With r2SCAN+rVV10, we obtain for the reaction H* → H(g) (desorption of a radical) at a surface In atom on otherwise clean InAs(110) (a neighbouring As bears nothing, 1.57 nm² cell) a length of the In-H bond before it breaks of 1.73 Å.